Formula, Space group, Functional, Shear modulus [GPa], Young's modulus [GPa], Poisson ratio, Density [g/cm³], Hydrostatic bulk modulus [GPa], Universal anisotropy index, measured
Sc4Pt2Zn, "R-3m, No. 166", DFT-r2SCAN, 37.0, 99.6, 0.35, 7.67, 107, 0.26, -
Ca4IrGa12, "Im-3m, No. 229", DFT-r2SCAN, 31.5, 81.7, 0.30, 6.07, 67.0, 0.01, -
KYMgBr6, "P-31c, No. 163", r2SCAN+rVV10, 7.6, 20.0, 0.31, 3.51, 15.7, 2.0, -
Nb2Ni3S8, "Pbam, No. 55", DFT-r2SCAN, 30.6, 71.7, 0.17, 4.18, 30.9, 1.5, -
AgZnIn10S16, "P-4m2, No. 115", DFT-r2SCAN, 20.7, 56.3, 0.36, 4.74, 68.9, 1.3, -
BaMgIn, "P4/nmm, No. 129", DFT-r2SCAN, 16.3, 40.7, 0.25, 4.44, 26.7, 0.31, -
AgAuTeSe3, "P21/m, No. 11", r2SCAN+rVV10, 16.7, 43.0, 0.29, 7.43, 30.3, 3.1, -
La6AsP3S2, "C2/m, No. 12", r2SCAN+rVV10, 47.1, 118, 0.25, 5.43, 80.0, 1.0, -
orthorhombic PtSi, Pnma, DFT-r2SCAN, 76.5, 202, 0.32, 12.3, 188, 0.30, "density 12.4 g/cm³ (orthorhombic, 298 K)"
YHfAu6, "Pmm2, No. 25", DFT-r2SCAN, 41.2, 112, 0.36, 16, 135, 0.45, -
Mn3Zn11, "Immm, No. 71", DFT-r2SCAN, 52.1, 131, 0.25, 7.15, 88.0, 0.11, -
Nb3Ga2, P4/mbm, DFT-r2SCAN, 107, 267, 0.25, 8.30, 179, 0.18, -